Task: estimate the DFT-PBE result for rhombohedral cesium oxide (space group R-3m) (-1% biaxial strain in the (0001) plane).
Answer: lowest ω_opt(Γ) (< 0 if imaginary) 47.08 cm⁻¹

Q: What does MACE-MPA-0 (machine-learned potential) give for Ba2ZrSnO6 (space group Fm-3m)?
A: The lowest ω_opt(Γ) (< 0 if imaginary) is 41.73 cm⁻¹.

Task: estimate the DFT-PBEsol result for tetragonal lead titanate (+2.4% uniaxial strain along [110]).
Answer: lowest ω_opt(Γ) (< 0 if imaginary) 61.22 cm⁻¹, one-third of the trace of the high-frequency dielectric tensor 7.440 and n∞ (orientational average) 2.728
In the lab, unstrained PbTiO3 (P4mm) shows an electronic permittivity of 7 (300 K). In the lab, unstrained PbTiO3 (tetragonal, P4mm) shows a refractive index of 2.75 (at 589 nm).

Q: What does SevenNet-0 (machine-learned potential) give for Bi4PO4I (space group C2/m)?
A: The lowest ω_opt(Γ) (< 0 if imaginary) is -43.82 cm⁻¹.